formula & space group & functional & result \\
\hline
As$_{3}$CaLa$_{2}$ & P$\bar{3}$m1, No. 164 & r2SCAN+rVV10 & lanthanum 5d occupation number per atom 2.0; lanthanum 4f occupation number per atom 0.2; occupied La 4f band centre relative to E$_{F}$ -0.71 eV; arsenic 4s occupation number per atom 1.6; occupied As 4s band centre relative to E$_{F}$ -9.14 eV; arsenic 4p occupation number per atom 4.1 \\
InLa$_{3}$Se$_{2}$ & Immm, No. 71 & r2SCAN+rVV10 & indium 5p occupation number per atom 2.2; occupied In 5p band centre relative to E$_{F}$ -0.85 eV; selenium 4p occupation number per atom 4.5; occupied Se 4p band centre relative to E$_{F}$ -3.98 eV \\
Th2Ni4ZnSi3 & P-4m2 & r²SCAN & Bader volume averaged over Th sites 20.7 Å³; Bader volume averaged over Ni sites 14.2 Å³; Bader volume averaged over Zn sites 13.2 Å³; Bader volume averaged over Si sites 15.5 Å³ \\
CrO$_{6}$Pb$_{3}$ & Cmc2$_{1}$, No. 36 & r2SCAN+rVV10 & c-axis electron effective mass 1.5 m_0; electron effective mass along the a axis 2.2 m_0; effective mass of electrons along the crystallographic b axis 2.4 m_0 \\
BaMg9Al2 & I41/amd & r²SCAN & principal EFG component V$_{zz}$ at the Ba site -2.23 ×10²¹ V/m²; EFG asymmetry parameter η at the Ba site 0.00; unsigned quadrupole coupling constant (QCC) of Ba 12.7 MHz; highest nuclear quadrupole resonance frequency of barium 6.35 MHz; principal EFG component V$_{zz}$ at the Al site -1.05 ×10²¹ V/m²; EFG asymmetry parameter η at the Al site 0.54 \\
SrCl$_{2}$·6H$_{2}$O & P321, No. 150 & r2SCAN + SOC & spin-orbit-induced spin splitting in the valence band 0.00 meV; SOC-induced conduction-band spin splitting 0.00 meV \\
MnIn(BF4)F2 & C2 & HSE & calculated bandgap energy 4.34 eV \\
FeNb$_{2}$V & P4/mmm, No. 123 & r²SCAN & ε$_{2}$^inter(3 eV) 21; ε$_{2}$^inter(5 eV) 13 \\
Mg$_{2}$Ni$_{2}$O$_{6}$Rh & C2/m, No. 12 & r2SCAN+U & Bader volume averaged over Mg sites 4.5 Å³; Bader volume averaged over Ni sites 8.5 Å³; Bader volume averaged over Rh sites 10.7 Å³; Bader volume averaged over O sites 12.2 Å³ \\
AsCl$_{6}$K$_{2}$Rb & R3, No. 146 & r2SCAN+rVV10 shifted to the HSE06 gap & static index of refraction (electronic only) 1.78; electronic contribution to the dielectric constant 3.17; optical constant n at 589 nm 1.84; long-wavelength Δn 0.011; birefringence at 589 nm 0.011; Abbe number 19 \\
Al$_{3}$Ba$_{2}$Mg$_{9}$ & C2/c, No. 15 & r²SCAN & heat of formation -0.11 eV/atom \\
AsHRb$_{2}$Zn & P2$_{1}$/m, No. 11 & r2SCAN+rVV10 & heat of formation -0.46 eV/atom \\